Simulation summary

[DFT-LDA] GeSi2 (P-3m1), Bi substituting for Ge, under +1% of biaxial strain in the (0001) plane ({111} on the underlying cubic axes), 1 in 8 (remark: doubtful: it includes the strain energy of another functional's geometry): substitution energy E_sub = 1.3 eV
[GGA-PBEsol] rhombohedral Al₃V₃N₈ (R3), Sn_{Al}, 1/6 substitution: substitution energy E_sub = 3.0 eV
[r2SCAN meta-GGA] tetragonal CuBiOTe (P4/nmm), Pb_{Cu}, 1/8 substitution (remark: doubtful: it includes the strain energy of another functional's geometry): substitution energy E_sub = 0.9 eV
[MACE-MPA-0+D3(BJ) (machine-learned potential)] CdI2-type magnesium bromide, Te_{Br}, biaxial ε_∥ = -0.5% on (0001), doping level 1/18: substitution energy E_sub = 2.8 eV
[GGA-PBE] orthorhombic InGa₂Al₂As₅ (Imm2), Sn_{Ga} (site 2 of 2), 1/6 substitution (remark: doubtful): substitution energy E_sub = 1.2 eV
[r2SCAN meta-GGA] trigonal Ti₂HfCN₂ (P-3m1), Bi_{Ti}, 1/8 substitution: substitution energy E_sub = 8.4 eV
[r2SCAN meta-GGA] rhombohedral La₂NP (R-3m), O_{N}, +1% biaxial strain in the (0001) plane (cubic {111}), 1 in 7 substituted: substitution energy E_sub = -3.7 eV
[MACE-MPA-0 (machine-learned potential)] InGa3N4 (P3m1), Fe substituting for Ga (site 3 of 3), 1 in 12: substitution energy E_sub = 2.4 eV
[MACE-MPA-0+D3(BJ) (machine-learned potential)] rhombohedral CdZrN₂ (R-3m), O_{N}, 1/14 substitution: substitution energy E_sub = -3.1 eV
[PET-OMAD-S (machine-learned potential)] rhombohedral BiSbSeTe₂ (R3m), P_{Se}, 1/7 substitution (remark: doubtful: it includes the strain energy of another functional's geometry): substitution energy E_sub = 1.1 eV
[GGA-PBE] rutile TiO2 (P42/mnm), Ge substituting for Ti, 1 in 8 (remark: doubtful: it includes the strain energy of another functional's geometry): substitution energy E_sub = 4.7 eV
[SevenNet-l3i5+D3(BJ) (machine-learned potential)] Sn4S3Se5 (Pm), As substituting for S (site 1 of 3), 1 in 6: substitution energy E_sub = 1.2 eV
[GGA-PBE] cubic hafnium(IV) nitride, C_{N}, 1/16 substitution (remark: doubtful: it includes the strain energy of another functional's geometry): substitution energy E_sub = 3.3 eV
[PET-OMat-S (machine-learned potential)] NiAs-type magnesium sulphide (P6₃/mmc), Ag_{Mg}, 1/18 substitution: substitution energy E_sub = 2.8 eV
[revPBE] monoclinic TiSiC₂ (Cm), As_{C} (site 3 of 10), 1/20 substitution (remark: doubtful: it includes the strain energy of another functional's geometry): substitution energy E_sub = 2.3 eV
[PET-OMat-S (machine-learned potential)] trigonal GeSiCSn (P3m1), As_{Sn}, 1/9 substitution: substitution energy E_sub = 1.3 eV
[GGA-PBE] MgCuP (Pnma), Cd substituting for Cu, 1 in 8: substitution energy E_sub = 1.7 eV
[DFT-LDA] hexagonal TaNbC₂ (P-6m2), Mo_{Nb}, 1/9 substitution: substitution energy E_sub = 0.0 eV
[PET-MAD-S 1.6 (machine-learned potential)] delafossite copper indium oxide, Pb_{Cu}, 1/7 substitution: substitution energy E_sub = 0.4 eV
[SevenNet-0 (machine-learned potential)] rutile GeO2 (P42/mnm), N substituting for O, 1 in 16: substitution energy E_sub = 4.7 eV
[PET-OMat-S (machine-learned potential)] hexagonal Mo₂SeTe₃ (P-6m2), Sb_{Se}, 1/6 substitution (remark: doubtful: it includes the strain energy of another functional's geometry): substitution energy E_sub = 1.7 eV
[r2SCAN meta-GGA] rhombohedral AlInGa₂O₆ (R3), Cd_{Al}, 1/4 substitution: substitution energy E_sub = 7.5 eV
[optB88-vdW] trigonal GeBi₄Te₇ (P-3m1), Sb_{Te} (site 2 of 4), 1/21 substitution (remark: doubtful: it includes the strain energy of another functional's geometry): substitution energy E_sub = 1.2 eV
[GGA-PBEsol] rhombohedral K₅CuSb₂ (R-3m), Sn_{Sb}, at a (0001) biaxial strain of +1.2% (ordered structure's axes), site fraction 1/8: substitution energy E_sub = 1.4 eV